DFT results

Calculations on Rb₃Ho(BO₃)₂ [P-3m1] with DFT-r2SCAN yield an electron effective mass in the ab plane of 0.66 mₑ and a me*[001] of 0.42 mₑ.

Calculations on Cu₂Fe₃V(PO₄)₆ [P1] with r2SCAN+U yield a me* at 15° from b of 7.7 mₑ and an electron effective mass at 20° from the normal to the bc plane of 26 mₑ.

Calculations on KTlGeF₆ [P312] with DFT-r2SCAN yield an electron effective mass in the ab plane of 0.90 mₑ and a me*[001] of 0.54 mₑ.

Calculations on Na₃SbO(PO₄)₂ [P2₁2₁2₁] with DFT-r2SCAN yield an a-axis electron effective mass of 0.55 mₑ, an effective mass of electrons along the crystallographic b axis of 1.2 mₑ and a me*[001] of 1.4 mₑ.

With r2SCAN+rVV10, we obtain for IrClF₄ [P2₁] an effective mass of electrons along the crystallographic b axis of 15 mₑ and an effective electron mass m*e (∥ [101]) of 16 mₑ.

With DFT-r2SCAN, we obtain for Rb2K3IO6 [C2/m] an electron mass 11° off the ab-plane normal of 0.47 mₑ, an electron effective mass at 11° from the a axis of 0.53 mₑ and an effective mass of electrons along the crystallographic b axis of 0.56 mₑ.

With DFT-r2SCAN, we obtain for Rb3Sr2RhO6 [C2/m] a me* at 5° from [101] of 3.1 mₑ, an effective mass of electrons along the crystallographic b axis of 5.5 mₑ and an effective electron mass m*e (∥ [10−1]) of 7.6 mₑ.

Calculations on Ba₂ZnP₂ [Cmc2₁] with r2SCAN+rVV10 yield a me*[001] of 0.36 mₑ, an a-axis electron effective mass of 0.46 mₑ and an effective mass of electrons along the crystallographic b axis of 1.9 mₑ.

Calculations on Tl(HF)₂(AsF₆) [C2/m] with DFT-r2SCAN yield an electron effective mass at 7° from the c axis of 0.88 mₑ, an effective mass of electrons along the crystallographic b axis of 1.1 mₑ and an electron effective mass at 7° from the normal to the bc plane of 1.2 mₑ.

With r2SCAN+U, we obtain for Sr₃Fe₂IrO₉ [C2/m] an electron effective mass at 9° from the c axis of 0.58 mₑ and an electron effective mass at 9° from the normal to the bc plane of 1.3 mₑ.

Calculations on InCrSbF6 [P1] with r2SCAN+U+rVV10 yield a me* at 18° from [1−11] of 0.59 mₑ, an electron effective mass at 19° from the normal to the bc plane of 1.8 mₑ and a me* at 18° from [011] of 3.4 mₑ.

Calculations on LiTlHgF₄ [P2₁/m] with r2SCAN+rVV10 yield an electron effective mass at 13° from the c axis of 0.55 mₑ, an effective mass of electrons along the crystallographic b axis of 0.92 mₑ and an electron effective mass at 13° from the normal to the bc plane of 0.97 mₑ.

With DFT-r2SCAN, we obtain for Na₂SnF₄ [C2/c] an electron effective mass at 11° from the normal to the bc plane of 0.57 mₑ, an effective mass of electrons along the crystallographic b axis of 1.6 mₑ and an electron effective mass at 11° from the c axis of 1.6 mₑ.

Calculations on Cu₂Mn₃Sn(PO₄)₆ [P1] with r2SCAN+U yield an electron effective mass at 10° from the a axis of 3.6 mₑ and a me* at 21° from [110] of 6.5 mₑ.

Calculations on C10H14Cl2N4OZn [P-1] with r2SCAN+rVV10 yield an electron effective mass at 11° from the c axis of 6.0 mₑ, an electron effective mass at 23° from the a axis of 21 mₑ and a me* at 18° from the (010) plane normal of 41 mₑ.

With r2SCAN+rVV10, we obtain for C13H18N2O4 [Cc] an electron mass 20° off the ab-plane normal of 7.6 mₑ, an electron effective mass at 20° from the a axis of 18 mₑ and an effective mass of electrons along the crystallographic b axis of 23 mₑ.

With r2SCAN+U, we obtain for FeSn(BO₃)₂ [P-1] a me* at 19° from the (010) plane normal of 0.52 mₑ, an electron effective mass at 11° from the a axis of 0.54 mₑ and an effective electron mass along c* of 1.1 mₑ.

With r2SCAN+rVV10, we obtain for C13H18BF4NO2 [P21] an a-axis electron effective mass of 1.2 mₑ and an effective mass of electrons along the crystallographic b axis of 15 mₑ.

With r2SCAN+rVV10, we obtain for CsSmMgTe₃ [Cmcm] an a-axis electron effective mass of 0.27 mₑ, a me*[001] of 0.91 mₑ and an effective mass of electrons along the crystallographic b axis of 1.6 mₑ.

With r2SCAN+U, we obtain for Na2CrSiO4(CO3) [P21/m] an effective mass of electrons along the crystallographic b axis of 1.7 mₑ.

With r2SCAN+rVV10, we obtain for GdYCBr₂ [P3m1] an electron effective mass in the ab plane of 0.33 mₑ and a me*[001] of 2.6 mₑ.

Calculations on NaP₄N₇ [C2/c] with DFT-r2SCAN yield an effective mass of electrons normal to the (100) plane of 0.63 mₑ, an effective mass of electrons along the crystallographic b axis of 1.2 mₑ and a me*[001] of 1.8 mₑ.

Calculations on C₁₄H₁₇NO₃ [P-1] with r2SCAN+rVV10 yield an electron effective mass at 14° from the normal to the bc plane of 2.6 mₑ and a me* at 13° from b of 7.8 mₑ.

Calculations on Rb₂NiCl₅ [I4mm] with r2SCAN+U+rVV10 yield an electron effective mass in the ab plane of 2.2 mₑ.

Calculations on AgBi₃Te₅ [C2/m] with r2SCAN+rVV10 yield an effective mass of electrons along the crystallographic b axis of 0.18 mₑ, an effective mass of electrons normal to the (100) plane of 0.38 mₑ and a me*[001] of 0.47 mₑ.

With DFT-r2SCAN, we obtain for SrZn₃(CO₃)₄ [R32] an electron effective mass in the ab plane of 0.82 mₑ and a me*[001] of 2.1 mₑ.

With r2SCAN+rVV10, we obtain for C₁₆H₁₅BrN₂O₂ [Cc] a me* at 3° from [10−1] of 0.83 mₑ and an electron effective mass at 20° from the normal to the bc plane of 3.5 mₑ.

With DFT-r2SCAN, we obtain for Sr₂PdPuO₆ [R-3] an electron effective mass in the ab plane of 0.53 mₑ and a me*[001] of 0.90 mₑ.

With r2SCAN+rVV10, we obtain for C₁₆H₂₄Mn₃N₂₂O₁₀ [P-1] an electron effective mass at 3° from the normal to the bc plane of 8.9 mₑ and an electron effective mass at 3° from the c axis of 20 mₑ.

Calculations on ordered NaIn₀.₇₅Al₀.₂₅S₂ [R-3m] with DFT-r2SCAN yield an electron effective mass in the ab plane of 0.35 mₑ and a me*[001] of 0.77 mₑ.

With r2SCAN+rVV10, we obtain for C₁₀H₁₀CaO₈S₂ [P-1] a me* at 9° from b of 1.0 mₑ and an electron effective mass at 11° from the normal to the bc plane of 3.9 mₑ.

With r2SCAN+rVV10, we obtain for C₁₃H₁₆N₂O₆ [P-1] a me* at 4° from [01−1] of 5.8 mₑ and an electron effective mass at 13° from the a axis of 28 mₑ.